{"compound": "GdInO3", "space_group": "P63cm", "method": "SCAN+rVV10", "remark": "doubtful: it includes the strain energy of another functional's geometry", "ΔH_f [eV/atom]": -2.86}
{"compound": "double perovskite LiLa2SbO6", "system": "neutral H interstitial (H_i), 40-atom supercell, referenced to the pure elements", "method": "HSE", "remark": "doubtful: it includes the strain energy of another functional's geometry", "ΔE_f [eV]": 2.18}
{"compound": "MnGe2", "space_group": "I4/mcm", "system": "Ga substituting for Ge, 1 in 16", "method": "PBEsol+DMFT", "largest long-lived d-shell local moment in the paramagnetic state [Bohr magnetons]": 1.231, "max. instantaneous d moment [Bohr magnetons]": 2.229}
{"compound": "ThRh2B2C", "space_group": "I4/mmm", "system": "S atom occupying a B lattice site (S_B), 1 out of 10", "method": "GGA-PBEsol", "N(E) within ~0.4 eV of E_F [states/eV per atom]": 0.303}
{"compound": "alpha-As2Te3", "system": "Co atom occupying a Te lattice site (Co_Te) (site 3 of 3), 1 out of 18", "method": "BEEF-vdW", "remark": "doubtful", "substitution energy E_sub [eV]": 1.78}
{"compound": "PdNiCu2 (11-20)", "space_group": "R-3m", "system": "slab thickness = 5.2 Å", "method": "GGA-PBEsol", "N(E) within ~0.2 eV of E_F [states/eV per atom]": 1.022, "spin polarization near E_F [%]": -59.69, "maximum site-projected spin moment [Bohr magnetons]": 0.577}
{"compound": "Pd5Ag2Au", "space_group": "Cmmm", "method": "EAM (force field)", "v_t (polycrystal) [km s⁻¹]": 1.788, "elastic Debye temperature θ_D [K]": 241.6}
{"compound": "Ti2W2AlC3", "space_group": "P-6m2", "method": "optPBE-vdW", "N(E) within ~0.4 eV of E_F [states/eV per atom]": 0.524}
{"compound": "Ca2MgNi4Sb3", "space_group": "P-4m2", "system": "Mn substituting for Mg, 1 in 4", "method": "GGA-PBEsol", "N(E) within ~0.4 eV of E_F [states/eV per atom]": 0.585, "spin polarization near E_F [%]": -1.22, "net μ_spin per cell [Bohr magnetons]": 3.852, "maximum site-projected spin moment [Bohr magnetons]": 3.407}
{"compound": "Li2NbF6 (10-10)", "space_group": "P-31m", "system": "slab thickness = 17.1 Å", "method": "vdW-DF3-opt2", "remark": "doubtful: it includes the strain energy of another functional's geometry", "γ_surf [J/m²]": 0.42}
{"compound": "Ta4CuGa", "space_group": "P4/mcc", "system": "neutral antisite Cu on the Ga sublattice (Cu_Ga), supercell of 24 atoms", "method": "EV93", "N(E) within ~0.4 eV of E_F [states/eV per atom]": 0.747}
{"compound": "Cu12AlGe3", "space_group": "Im-3m", "method": "GGA-PBEsol", "N(E) within ~0.4 eV of E_F [states/eV per atom]": 0.309, "ΔE_mix vs. Pm-3m Cu3Ge and Pm-3m Cu3Al [meV per atom]": 3.371}
{"compound": "PtNi3", "space_group": "R-3m", "method": "GGA-PBEsol", "N(E) within ~0.2 eV of E_F [states/eV per atom]": 1.586, "mean carrier speed at the Fermi energy [10⁵ m/s]": 2.696, "spin polarization near E_F [%]": -76.73, "maximum site-projected spin moment [Bohr magnetons]": 0.737}
{"compound": "NbCr", "space_group": "Pm-3m", "system": "neutral Cr-site vacancy (V_Cr), supercell of 32 atoms", "method": "HSE", "N(E) within ~0.4 eV of E_F [states/eV per atom]": 0.867}
{"compound": "ZnTe", "space_group": "P6422", "system": "Mo substituting for Zn, 1 in 12", "method": "GW (G₀W₀@r2SCAN)", "theoretical largest energy gap near the Fermi level [eV]": 0.554, "theoretical energy gap between occupied and unoccupied states [eV]": 0.554, "experiment": "undoped ZnTe (phase not stated): band gap = 2.38 eV (77 K)"}
{"compound": "SrTl2O2", "space_group": "R-3m", "system": "free-standing 2D crystal, 1 monolayer", "method": "vdW-DF-cx", "VBM depth below vacuum [eV]": 4.97}
{"compound": "LaPtAuSi2", "space_group": "P4/nmm", "method": "r²SCAN", "N(E) within ~0.2 eV of E_F [states/eV per atom]": 0.301}
{"compound": "MgZnGa (11-20)", "space_group": "P-6m2", "system": "slab thickness = 10.8 Å", "method": "r2SCAN+D3(BJ)", "γ_surf [J/m²]": 1.10}
{"compound": "Au8Al", "space_group": "I4/mmm", "method": "EAM (force field)", "cell volume per atom [Å³ per atom]": 17.0}
{"compound": "HfV2H4", "space_group": "I41/a", "system": "Ni atom occupying a vanadium lattice site (Ni_V), x_Ni = 25%", "method": "r²SCAN", "N(E) within ~0.4 eV of E_F [states/eV per atom]": 0.433}
{"compound": "Ca4Ni3Bi8", "space_group": "P-4m2", "method": "r²SCAN", "a-axis lattice constant [Å]": 4.542, "unit cell dimension c [Å]": 19.54}
{"compound": "monoclinic HfO2", "system": "Cd atom occupying a Hf lattice site (Cd_Hf), x_Cd = 25%", "method": "PBEsol+SOC", "theoretical largest energy gap near the Fermi level [eV]": 3.478, "theoretical energy gap between occupied and unoccupied states [eV]": 0.000, "experiment": "undoped HfO2 (monoclinic, P21/c): band gap = 5.7 eV"}
{"compound": "TlSbO4 (100)", "space_group": "Cmmm", "system": "slab thickness = 10.3 Å", "method": "HSE", "remark": "doubtful: it includes the strain energy of another functional's geometry", "γ_surf [J/m²]": 1.96}
{"compound": "AgHg2InSe4", "space_group": "I-42m", "system": "neutral Se self-interstitial (Se_i), supercell of 32 atoms", "method": "GGA-PBEsol", "displacement d_max of the most displaced host atom [Å]": 1.099}